Q: What does r2SCAN+rVV10 give for Cu$_2$NiWS$_6$ (space group P1)?
A: The heat of formation is -0.42 eV/atom.